Computed values

MgAg5Zn2 (No. 140), neutral Zn vacancy defect, vs. pure elements, 32 atoms/cell
functional: HSE06
remark: doubtful: it includes the strain energy of another functional's geometry
formation enthalpy: 0.35 eV

Co4Ga3Sn (No. 166), neutral Co vacancy defect (next to 6 Co, 7 Ga and 1 Sn), vs. pure elements, 32 atoms/cell
functional: r2SCAN+rVV10
remark: doubtful: it includes the strain energy of another functional's geometry
formation enthalpy: 0.42 eV

PdAg8 (No. 139), neutral Ag vacancy defect (next to 10 Ag and 2 Pd), 27-atom cell, Pd-rich growth conditions
functional: HSE06
remark: doubtful: it includes the strain energy of another functional's geometry
formation enthalpy: 0.92 eV

Cu7Ge (No. 225), neutral Ge-on-Cu antisite (next to 12 Cu), 32-atom cell, Ge-rich growth conditions
functional: OFR2
remark: doubtful: it includes the strain energy of another functional's geometry
formation enthalpy: 0.15 eV

Zr3TaWC5 (No. 8), neutral Zr vacancy defect (site 2 of 3), vs. pure elements, 30 atoms/cell
functional: r2SCAN
formation enthalpy: 8.79 eV

Mg4Zn4S7Se (Pm), neutral Zn vacancy (site 3 of 4), 32-atom cell, from the pure elements
functional: MACE-MPA-0 (machine-learned potential)
formation enthalpy: 3.77 eV

CaMnOS (No. 36), neutral Mn interstitial, vs. pure elements, 32 atoms/cell
functional: HSE06
remark: not the ground state
formation enthalpy: 3.44 eV

Sr2ZrAlO6 (Fm-3m), neutral O vacancy, 30-atom cell, from the pure elements
functional: PBEsol
formation enthalpy: 0.39 eV